When InAlB2P4 (space group Pmm2) is calculated with evGW@r2SCAN, the calculated band gap is 1.28 eV.
We ran rSCAN on half-Heusler MgNaP and found that its calculated band gap is 2.11 eV.
We ran r2SCAN meta-GGA on MgYAlGe2 (space group P3m1) and found that its calculated band gap is 0.00 eV.
We ran WC on Al2SiS (space group I-42d) (uniaxial strain ε = -1% along [100]) and found that its calculated band gap is 1.01 eV.
We ran DFT (PBEsol) on GaLa2Si2 (space group P4/mbm) and found that its calculated band gap is 0.00 eV.
When Li3TaSSe3 (space group R3m) is calculated with TM, the calculated band gap is 2.86 eV.
When CuLuO2 (space group R-3m) is calculated with PBEsol+U, the calculated band gap is 2.51 eV.
We ran HISS on Ga6PtNiCo4 (space group I4/mmm) (at 10 GPa) and found that its calculated band gap is 0.00 eV.
We ran HSE06 hybrid DFT on GaZr2P (space group Cmcm) and found that its calculated band gap is 0.00 eV.
We ran HSE06 hybrid DFT on ZnIn2S2Se2 (space group P1) (at 4 GPa) and found that its calculated band gap is 2.26 eV.
We ran HISS on InZnSrSi2 (space group Imm2) and found that its calculated band gap is 0.00 eV.
When Zn4InGaO7 (space group P63/mmc) (-2.4% biaxial strain in the (11-20) plane) is calculated with HSE06 hybrid DFT, the calculated band gap is 2.82 eV. When Zn4InGaO7 (amorphous) is measured, the optical gap is 2.85 eV (298 K, nominal target composition, film Zn content differs, Tauc plot).